MgO (Fm-3m), Li on Mg's site next to Li on Mg's site, charge -1, spin 1/2, about C2v symmetry, nucleus: Mg with 6 O at 2.04 to 2.13 Å, 2.1 Å from the atom with the most spin, mean of 2 alike by r2SCAN on HSE06 geometries (remark: HSE06, which gave the structure, may spread the hole too far; the isotropic part lacks core polarization) -> isotropic ²⁵Mg hyperfine coupling a 2.99 MHz, axial ²⁵Mg hyperfine coupling b (A∥ = a + 2b) -0.43 MHz